Computed values

r²SCAN predicts that an interstitial H2 molecule in amorphous In-Zn oxide (In:Zn = 1:5) (mean over sites beside voids) (remark: a learned potential made the glass; not checked against measurements) has a lowest single-hop barrier (charge 0, from H2 to one H on metal and a hydroxyl) of 0.48 eV and a lowest single-hop barrier (charge 0, H2 moves to another place) of 0.71 eV.

HSE06 (relaxed in HSE06) predicts that H_i defect in amorphous In-Ga-Zn oxide, cation ratio In:Ga:Zn = 5:1:3 (mean of the values at the individual sites) (remark: a learned potential made the glass; not checked against measurements; only 4 of 24 sites gave a value; in r2SCAN it would probably ionise first at some sites; a larger cell would probably lower r2SCAN's barrier at most sites) has a lowest single-hop barrier (charge -1, from H on metal to a hydroxyl) of 0.97 eV.

HISS predicts that hydrogen interstitial (H_i) in low-density amorphous InGaZnO$_{4}$, density 5.24 g/cc (mean of the values at the individual sites) (remark: a learned potential made the glass; not checked against measurements; in r2SCAN it would probably ionise first at some sites; a larger cell would probably lower r2SCAN's barrier at some sites) has a lowest single-hop barrier (charge -1, from H on metal to a hydroxyl) of 1.34 eV.

HSE06 (relaxed in HSE06) gives molecular H$_{2}$ at an interstitial site in a-In-Ga-O (In:Ga atomic ratio 3:1) (averaged over sites bordering voids) (remark: a learned potential made the glass; not checked against measurements) a lowest single-hop barrier (charge 0, from H2 to one H on metal and a hydroxyl) of 0.62 eV and a lowest single-hop barrier (charge 0, H2 moves to another place) of 0.76 eV.

HSE gives an O vacancy holding one H in amorphous In-Ga-Zn oxide (In:Ga:Zn = 1:1:4) (mean over 3 sites with 1 In + 3 Zn around the site) (remark: a learned potential made the glass; not checked against measurements; in r2SCAN it would probably ionise first at some sites) a lowest single-hop barrier (charge +1, from H on metal to a hydroxyl) of 1.35 eV and a lowest single-hop barrier (charge +1, H moves among the metals) of 2.03 eV.

DD-PBE0 predicts that (H$_{2}$)_i in amorphous In–Ga–Zn–O (In:Ga:Zn = 2:1:3) (averaged over sites bordering voids) (remark: a learned potential made the glass; not checked against measurements) has a lowest single-hop barrier (charge 0, from H2 to one H on metal and a hydroxyl) of 0.51 eV and a lowest single-hop barrier (charge 0, H2 moves to another place) of 1.03 eV.

HSE predicts that interstitial H in non-crystalline Ga-Zn oxide of metal ratio Ga:Zn = 1:1 (mean of the values at the individual sites) (remark: a learned potential made the glass; not checked against measurements; in r2SCAN it would probably ionise first at some sites; a larger cell would probably lower r2SCAN's barrier at some sites) has a lowest single-hop barrier (charge -1, from H on metal to a hydroxyl) of 1.41 eV.

HSE06 (relaxed in HSE06) predicts that H_i defect in amorphous In-Ga-Zn oxide, cation ratio In:Ga:Zn = 10:1:1 (mean of the values at the individual sites) (remark: a learned potential made the glass; not checked against measurements; in r2SCAN it would probably ionise first at some sites) has a lowest single-hop barrier (charge -1, H moves among the metals) of 0.85 eV.